{"compound": "FeO4Ta", "space_group": "Pnc2", "method": "r²SCAN+U", "total magnetic moment per atom [μB per atom]": 0.00}
{"compound": "Tl3UPu3Te8", "space_group": "R-3m", "method": "r²SCAN+rVV10", "total magnetic moment per atom [μB per atom]": 0.00}
{"compound": "HfIn6Ti5", "space_group": "Immm", "method": "r2SCAN", "total magnetic moment per atom [μB per atom]": 0.00}
{"compound": "NiRh5Ta2", "space_group": "Pbam", "method": "r2SCAN", "total magnetic moment per atom [μB per atom]": 0.04}
{"compound": "CoCu2O24P6Ti3", "space_group": "P1", "method": "r²SCAN+U", "total magnetic moment per atom [μB per atom]": 0.14}
{"compound": "V3Cr3Ga2", "space_group": "R32", "method": "r2SCAN", "total magnetic moment per atom [μB per atom]": 0.19}
{"compound": "La5Sc", "space_group": "R32", "method": "r2SCAN", "total magnetic moment per atom [μB per atom]": 0.00}
{"compound": "In2Sc4Zr", "space_group": "P-1", "method": "r2SCAN", "total magnetic moment per atom [μB per atom]": 0.00}
{"compound": "TiTa3Fe4", "space_group": "P4/mmm", "method": "r2SCAN", "total magnetic moment per atom [μB per atom]": 0.38}
{"compound": "MnO3Pa", "space_group": "R-3c", "method": "r²SCAN+U", "total magnetic moment per atom [μB per atom]": 0.80}
{"compound": "Co2EuGa3", "space_group": "Cmcm", "method": "r2SCAN", "total magnetic moment per atom [μB per atom]": 0.00}
{"compound": "C36 Co2Ti", "space_group": "P63/mmc", "method": "r2SCAN", "total magnetic moment per atom [μB per atom]": 0.67}
{"compound": "AsMnNa", "space_group": "P4/nmm", "method": "r2SCAN", "total magnetic moment per atom [μB per atom]": 0.00}
{"compound": "BaIrO8V2", "space_group": "P-3", "method": "r2SCAN", "total magnetic moment per atom [μB per atom]": 0.00}
{"compound": "Na2CeAu2Se4", "space_group": "C2/m", "method": "r2SCAN", "total magnetic moment per atom [μB per atom]": 0.00}
{"compound": "Sc4CuC2", "space_group": "Cmcm", "method": "r2SCAN", "total magnetic moment per atom [μB per atom]": 0.00}
{"compound": "MnSe4Tl3", "space_group": "I-43m", "method": "r²SCAN+rVV10", "total magnetic moment per atom [μB per atom]": 0.25}
{"compound": "MgS4Ti2", "space_group": "C2/m", "method": "r2SCAN", "total magnetic moment per atom [μB per atom]": 0.29}
{"compound": "ScTi", "space_group": "Pbcm", "method": "r2SCAN", "total magnetic moment per atom [μB per atom]": 0.00}
{"compound": "Ac2MoO6Sc", "space_group": "P21/c", "method": "r²SCAN+U", "total magnetic moment per atom [μB per atom]": 0.00}
{"compound": "GeNi5S2", "space_group": "I4/mmm", "method": "r²SCAN+rVV10", "total magnetic moment per atom [μB per atom]": 0.00}
{"compound": "Ag2BaSbSe4", "space_group": "I222", "method": "r²SCAN+rVV10", "total magnetic moment per atom [μB per atom]": 0.00}
{"compound": "CaPdUSe3", "space_group": "P21/m", "method": "r2SCAN", "total magnetic moment per atom [μB per atom]": 0.39}
{"compound": "Fe2O5Sr2", "space_group": "Pbam", "method": "r²SCAN+U", "total magnetic moment per atom [μB per atom]": 0.00}